DFT results

Q: What does HSE06-D3(BJ)//r2SCAN+rVV10 give for the etch step (*O)SiF3 + HCl(g) → *OH + SiClF3(g) (HCl breaking the last Si-O back bond; once the site has reacted with 2 HF) on amorphous SiO2 with 4.1 OH per nm² (at a site where one Si atom starts bonded to F at 1.57, F at 1.57, F at 1.57, O at 1.59 Å, 1.45 nm² cell) (remark: r2SCAN+rVV10 missed its lab check on barriers; one patch of a glass that a learned potential made; one site of one small amorphous model; the surface is metastable, as it has a lower form)?
A: The activation barrier (from the adsorbed state) is 1.55 eV, the transition-state energy (relative to the separated reactants) is 0.96 eV and the reverse barrier (from the adsorbed products) is 0.66 eV.

Q: What does RPBE//rev-vdW-DF2 give for the formation of MoN(PF3)2* and H* from Mo(NH)(PF3)2* on the Mo/N-terminated β-Mo2N(001) slab (remark: this method puts whole depositions too far uphill)?
A: The reaction energy (each species adsorbed separately) is 0.49 eV.

Task: estimate the LAK ΔSCF on r2SCAN geometries result for an In atom (neighbours O at 2.01, 2.02, 2.13, 2.30 and 2.46 Å; nearest metal Zn at 3.18 Å; 3.83 Å from the defect) at interstitial H (charge +1; as a hydroxyl; nearest metals Ga at 2.3 Å, Ga at 2.7 Å, In at 2.8 Å, Zn at 2.9 Å and In at 3.0 Å) in amorphous InGaZnO4 (cooled at 3 K/ps) (remark: not checked against measurements; a learned potential made the glass; includes a lasting rearrangement of the glass; without the cell's charged background, about 0.2 eV higher per unit of positive charge).
Answer: core-level In 3d binding-energy shift (relative to its element's mean in the defect-free film) 0.01 eV

Q: What does RPBE//rev-vdW-DF2 give for ZnF2 on the (110) surface of molybdenum (remark: the same calculation in rev-vdW-DF2 missed its lab check on binding energies; an adsorbate has partly split; some starts fell apart, so it may be short-lived)?
A: The harmonic free energy of adsorption at 10 Pa (200 °C) is -0.76 eV, the harmonic free energy of adsorption at 10 Pa (300 °C) is -0.53 eV and the harmonic free energy of adsorption at 10 Pa (400 °C) is -0.31 eV.

Q: What does ωB97X-D3(BJ) give for gaseous WF4(OH) (name: tetrafluoro(hydroxo)tungsten)?
A: The largest F-W-O angle is 113 degrees.

Task: estimate the ωB97M(2)//PBE0-D3(BJ) result for the gas-phase reaction TaCl5 + H2S → TaCl4(SH) + HCl (remark: not checked against measurements; the barrier from the reactants' complex may be much higher).
Answer: activation enthalpy at 298 K (one step, from separated reactants) 25.6 kJ/mol

Q: What does DFT (r2SCAN) give for yttrium-doped wurtzite Al0.75Sc0.25N (12.5% of cation sites) (no applied stress, one SQS realization with cell contents Al30Sc12Y6N48) (remark: not checked against measurements)?
A: The lattice constant a is 3.324 Å and the lattice constant c is 5.046 Å.

Q: What does r2SCAN-D4//ωB97X-D3(BJ) give for the gas-phase dissociation SiEtF3 → SiF3 + C2H5 (remark: not checked against measurements)?
A: The bond dissociation energy at 0 K is 3.83 eV.

Task: estimate the rev-vdW-DF2//r2SCAN+rVV10 result for the reaction AsH3(g) → AsH2* + H* (dissociative adsorption; AsH2 goes to the Si atom and H to the Ge atom) at the two atoms of one dimer (bare Ge and bare Si) on clean Ge(001) 2×1 (in-plane supercell area 2.56 nm²) (remark: r2SCAN+rVV10 missed its lab check on barriers).
Answer: activation barrier (from the adsorbed state) 0.65 eV, transition-state energy (relative to the separated reactants) -0.08 eV and reverse barrier 1.56 eV

Task: estimate the G0W0 from r2SCAN + r2SCAN relaxation energies result for gadolinium at the silicon position in 3C-SiC in F-43m, No. 216 (remark: not converged with the cell's size; not checked against measurements; 4f levels left out).
Answer: transition level above valence band (0/-1) 1.15 eV

Q: What does r2SCAN on r2SCAN+rVV10 geometries give for reacted MoO2Cl2 (turned into Cl3MoO2 (with Cl from the slab, on Si)) on Si(100)-(2×1) with the dangling bond of every dimer atom saturated by one Cl (areal coverage of 0.85 per square nanometer) (remark: other products may be lower)?
A: The shift of the vacuum level by the adsorbate (relative to the adsorbate-free surface) is 0.06 eV.

Q: What does ωB97M-V//ωB97X-D3(BJ) give for gaseous SiF2(OSiMe3) (name: difluoro(trimethylsiloxo)silicon)?
A: The change in the cation's energy on relaxing from the neutral's geometry (the cation is rearranged) is -3.29 eV and the change in the anion's energy on relaxing from the neutral's geometry is -0.96 eV.

Q: What does RPBE on r2SCAN+rVV10 geometries give for single Mg adatom on a free-standing pristine 1T-TiS2 monolayer (remark: not checked against measurements)?
A: The barrier to pass through the sheet from where it lands is 2.62 eV.

Task: estimate the rev-vdW-DF2 result for solid Sc(C8H16B)(C5HMe4)2 (C8H16B has SMILES [BH2-]1C2CCCC1CCC2, C5HMe4 has SMILES Cc1c(C)c(C)[cH-]c1C) (molecular crystal, sp. gr. P-1, Z_prim = 4, one ordered configuration of the disordered crystal) (remark: this method missed its lab check on differences between like compounds; this functional's sublimation energies depend on the pseudopotentials).
Answer: static sublimation energy (no vibrations) 147.6 kJ/mol, sublimation enthalpy at 298 K (estimated as the static energy minus 2RT) 142.6 kJ/mol, energy to separate the crystal into unrelaxed molecules 153.9 kJ/mol and energy change of a free molecule on relaxing from its shape in the crystal -6.4 kJ/mol

Task: estimate the PBE0-D3(BJ) result for the gas-phase reaction Rh(acac)(C2H4)2 + H2 → RhH(C2H4)2 + Hacac (acac: acetylacetonato) (remark: not checked against measurements).
Answer: reaction enthalpy at 298 K 116.8 kJ/mol and reaction entropy at 298 K and 1 bar 96 J/(mol K)

Task: estimate the r2SCAN+rVV10//rev-vdW-DF2 result for the reaction Co(CH3)Cl* + H* → CoCl* + CH4* on Al/Co-terminated CoAl(110) (remark: this method puts whole depositions too far uphill; the energy of spin polarization is rev-vdW-DF2's; the program warned about an electronic state; the slab's lower magnetic state isn't used).
Answer: reaction energy (each species adsorbed separately) 0.30 eV

Task: estimate the r2SCAN+rVV10 result for an isolated slab with 8 metal-atom layers built from bulk P42/nmc ZrO2 in the (100) orientation (indexing cell: 3.6 × 3.6 × 5.2 Å, surface substitution: O → 2 F, count on each face: 2 per 37 Å² cell) (remark: not checked against measurements).
Answer: change from the bulk in the spacing between cation layers 1 and 2 (counted from the surface, mean of both faces) -4.3 %, change from the bulk in the spacing between cation layers 2 and 3 (counted from the surface, mean of both faces) 1.1 %, change from the bulk in the spacing between cation layers 3 and 4 (counted from the surface, mean of both faces) -0.8 % and change from the bulk in the spacing between cation layers 4 and 5 (counted from the surface, mean of both faces) 0.8 %

Q: What does rev-vdW-DF2 give for the reaction CH3CHCH* → CH3CCH* + H* on Al/Rh-terminated RhAl(110) (remark: not checked against measurements)?
A: The reaction energy (each species adsorbed separately) is -0.43 eV.

Task: estimate the RPBE result for a Co adatom on bare RuAl(110) (remark: the same calculation in r2SCAN+rVV10 missed its lab check on barriers).
Answer: hopping diffusion barrier in the easiest direction 0.593 eV

Q: What does scalar-relativistic Hartree-Fock give for a free pair of neutral hydrogen and tellurium atoms (lowest-lying state found, measured from the free-atom dissociation limit) (remark: not checked against measurements)?
A: The interaction energy (1.2 Å apart) is 1.934 eV, the interaction energy (1.3 Å apart) is 0.045 eV and the interaction energy (1.4 Å apart) is -1.057 eV.

Q: What does HSE06 on r2SCAN+rVV10 geometries give for a nonpolar o-phase (Pbcn) HfO2 (100) film with 6 layers of metal ions and vacuum on both sides (indices based on a 4.9 × 5.7 × 5.2 Å unit cell, +3% in-plane biaxial strain, no adsorbates) (remark: this method missed its lab check; the k-mesh can miss a band edge)?
A: The ionisation energy (from the bulk band edge, mean of both faces) is 8.83 eV.

Task: estimate the a collision-limit estimate on ωB97M(2)//PBE0-D3(BJ) result for the gas-phase reaction Si(NMe2)3(StBu) → Si(NMe2)3 + StBu (remark: not checked against measurements).
Answer: log10 of an upper bound on the high-pressure rate constant in s⁻¹ (200 °C) -21.0, log10 of an upper bound on the high-pressure rate constant in s⁻¹ (300 °C) -13.7 and log10 of an upper bound on the high-pressure rate constant in s⁻¹ (400 °C) -8.5

Task: estimate the PBE0-D3(BJ)//ωB97X-D3(BJ) result for electron attachment to an isolated WCl(OH) molecule with dissociation into neutral WCl and the OH⁻ anion (remark: not checked against measurements; a ground state's spin is unsure).
Answer: thermochemical threshold energy at 0 K 3.15 eV

Q: What does ωB97X-D3(BJ) give for gaseous SnFCl2⁻ (singlet, anion of: dichlorofluorotin)?
A: The Sn-F distance is 1.989 Å, the Sn-Cl distance (center to ligand) is 2.462 Å, the Cl-Sn-Cl angle is 97 degrees and the Cl-Sn-F angle is 95 degrees.

Q: What does ωB97X-D3(BJ) give for gaseous AlEt2Cl (name: chlorodiethylaluminium)?
A: The Hirshfeld charge on the Al atom is 0.56 e, the Hirshfeld charge on each ethyl ligand is -0.16 e and the Hirshfeld charge on the Cl atom is -0.24 e.

Task: estimate the PBE0-D3(BJ)//ωB97X-D3(BJ) result for the gas-phase protolysis Pt(MeCp)(CH3)3 + HCl → Pt(CH3)3Cl + MeCpH (MeCpH: 1-methylcyclopentadiene) (remark: the same calculation in ωB97M-V missed its lab check on transition metals' reaction enthalpies).
Answer: reaction enthalpy at 298 K 43.1 kJ/mol

Task: estimate the PBE0-D4//rev-vdW-DF2 result for solid Cu2(C6H10)2(C2O4) (C6H10 has SMILES CCC#CCC, C2O4 has SMILES O=C([O-])C(=O)[O-]) (molecular crystal, sp. gr. P21/c, Z(primitive) = 2) (remark: the same calculation in rev-vdW-DF2 missed its lab check on differences between like compounds; melting and decomposition are ignored; this method overstates metal-organics' vapor pressures, on average over tenfold).
Answer: log10 of the vapor pressure in Pa (25 °C) -7.4, log10 of the vapor pressure in Pa (150 °C) 0.9, log10 of the vapor pressure in Pa (200 °C) 3.0, log10 of the vapor pressure in Pa (250 °C) 4.6 and sublimation temperature at a vapor pressure of 1 Torr 451 K

Q: What does r2SCAN+rVV10//rev-vdW-DF2 give for the surface reaction RuOF4_ads → RuOF3_ads + F_ads on single-crystal Ru(0001) (remark: the same calculation in rev-vdW-DF2 missed its lab check)?
A: The activation barrier from the adsorbed reactant is 0.31 eV and the energy of the transition state relative to the gas-phase reactant is -5.10 eV.

Task: estimate the hybrid DFT (HSE06) result for the magnesium interstitial in α-Si3N4 in P31c, No. 159 (remark: a further charge may be stable; a lower state may be missing; this method missed its lab check).
Answer: highest stable charge 2 e and lowest stable charge 0.00 e

Q: What does HISS give for near-interface O vacancy in GeO2/Ge(001) (2.1 Å into the amorphous GeO2 from interface 1, total charge 0, reaction: Ge-Ge + H2 → Ge-H + H-Ge) (remark: one path at one site in one model; may include a change elsewhere in the stack; not checked against measurements)?
A: The forward barrier is 2.85 eV, the reverse barrier is 2.16 eV and the reaction energy (final less initial state) is 0.69 eV.

Task: estimate the ωB97M-V//ωB97X-D3(BJ) result for the gas-phase dissociation SiHMe(OEt)⁻ → SiMe(OEt) + H⁻ (remark: not checked against measurements).
Answer: dissociation energy at 0 K 2.51 eV

Q: What does DFT (r2SCAN) give for substitutional nitrogen next to substitutional oxygen in cubic diamond (C) (charge state -1) (remark: such values missed their lab check)?
A: The initial-state C 1s binding-energy shift from the perfect crystal (one atom 4.6 Å from the defect's centre) is -1.05 eV.